Calculated properties

We ran PBEsol+D3(BJ) on Zn₄SSe₂Te (R3m, No. 160) and found that its formation energy from the elements is -0.48 eV atom⁻¹.